Simulation summary

Formula	Symmetry	Method	Magnetic moment [μB/atom]
Nb2Sn3Ni3Li4O16	No. 8	r2SCAN+U	0.00